Computed values

PBEsol on HSE06 geometries predicts that Cu on Si's site in diamond cubic Si in Fd-3m (charge +1, spin 1, about C3v symmetry, nucleus: Si with 4 Si at 2.35 to 2.39 Å, 3.87 Å from the atom with the most spin, mean of 3 alike) (remark: the ground state is unsure; the isotropic part lacks core polarization) has a ²⁹Si isotropic hyperfine coupling constant of -2.73 MHz and a b(²⁹Si) (A∥ = a + 2b) of -1.23 MHz.

DD-PBE0 on HSE06 geometries predicts that a substitutional manganese impurity at the silicon site in 4H-SiC (4H polytype, charge 0, spin 3/2, on the hexagonal site of Si, about C3v symmetry, nucleus: Si with 4 C at 1.88 to 1.89 Å, 3.09 Å from the atom with the most spin, mean of 6 alike) (remark: may be spin-contaminated; the isotropic part lacks core polarization) has a ²⁹Si isotropic hyperfine coupling constant of -9.93 MHz and a b(²⁹Si) (A∥ = a + 2b) of -0.75 MHz.